With r²SCAN+U, we obtain for CrHfTaO₆ [P4₂nm, #102] a high-frequency edge of the phonon DOS of 837 cm-1, a phonon band center of 379 cm-1, a first-moment Debye temperature of 727 K, a largest phonon DOS gap of 28 cm-1, an E_ZPE of 70.5 meV per atom and a cV(298 K) of 0.329 J g⁻¹ K⁻¹.

With r²SCAN+rVV10, we obtain for Ba₂Zr₆BCl₁₇ [I4/m, #87] a high-frequency edge of the phonon DOS of 663 cm-1, a phonon band center of 194 cm-1, a first-moment Debye temperature of 373 K, a largest phonon DOS gap of 292 cm-1, an E_ZPE of 36.1 meV per atom and a cV(298 K) of 0.413 J g⁻¹ K⁻¹.